{"formula": "O4PbPt2", "sg": "P-1", "case": "(10-1)-oriented surface, half a layer of Pb termination above O", "xc": "DFT (r2SCAN)", "workfunction [eV]": 5.20}
{"formula": "Mn3CoAl4", "sg": "P4/mmm", "case": "(001) surface, ending in Al over Mn, Al and Co", "xc": "DFT (r2SCAN)", "workfunction [eV]": 4.23}
{"formula": "CaIrSn2", "sg": "Cmcm", "case": "(010) surface, ending in Ca over 2 Sn", "xc": "DFT (r2SCAN)", "workfunction [eV]": 3.02}
{"formula": "Sc4InAl3", "sg": "Pmma", "case": "(010) surface, ending in InAl over 2 Sc", "xc": "DFT (r2SCAN)", "workfunction [eV]": 4.16}
{"formula": "D022 TiAl3", "sg": "I4/mmm", "case": "(101) surface, ending in Al over Ti", "xc": "DFT (r2SCAN)", "workfunction [eV]": 4.41}
{"formula": "Heusler AlCo2Zr", "case": "(111)-oriented surface, half a layer of Co termination above Zr", "xc": "DFT (r2SCAN)", "workfunction [eV]": 3.50}
{"formula": "filled skutterudite Fe4NdSb12", "case": "(110)-oriented surface, 2 Sb termination above Fe2Sb2", "xc": "DFT (r2SCAN)", "workfunction [eV]": 4.61}
{"formula": "MoB3 (molybdenum triboride)", "sg": "R-3m", "case": "(01-12)-oriented surface, 2 B termination above MoB2", "xc": "DFT (r2SCAN)", "workfunction [eV]": 6.04}
{"formula": "ScCu2", "sg": "I4/mmm", "case": "(110) surface, ending in ScCu2 over ScCu2", "xc": "DFT (r2SCAN)", "workfunction [eV]": 3.94}
{"formula": "InPtY", "sg": "P-62m", "case": "(11-21)-oriented surface, PtIn termination above Y", "xc": "DFT (r2SCAN)", "workfunction [eV]": 4.08}
{"formula": "Ge2LaPd2", "sg": "I4/mmm", "case": "(101)-oriented surface, Pd termination above Ge", "xc": "DFT (r2SCAN)", "workfunction [eV]": 4.80}
{"formula": "VFeSb", "sg": "F-43m", "case": "(111) surface, ending in V over Fe", "xc": "DFT (r2SCAN)", "workfunction [eV]": 4.05}